First-principles data

orthorhombic B1 Ba1 F5 (Pmn2_1) / HSE03 / calculated smallest direct gap: 9.581 eV
tetragonal B2 Ge1 Mg1 N4 (I-42m) / DD-r2SCANH / calculated smallest direct gap: 5.115 eV
tetragonal platinum tetrafluoride (I4_1md) / r²SCAN / calculated smallest direct gap: 1.797 eV
C28H24N2O4Te4 (P-1) / DD-r2SCANH / calculated smallest direct gap: 2.224 eV
monoclinic Ge1 Hf1 N2 O1 (Cc), -1% biaxial strain in the (001) plane / evGW0@PBEsol / calculated smallest direct gap: 5.046 eV
monoclinic Hg1 Na1 S1 (C2/m) / PBEsol / calculated smallest direct gap: 1.801 eV
orthorhombic Cu2 Lu2 Pb1 S6 Sr1 (Amm2), +1.5% uniaxial strain along [100] / WC / calculated smallest direct gap: 1.590 eV
orthorhombic Cd1 O3 Zn2 (Cmc2_1) / HSE06@PBE / calculated smallest direct gap: 1.871 eV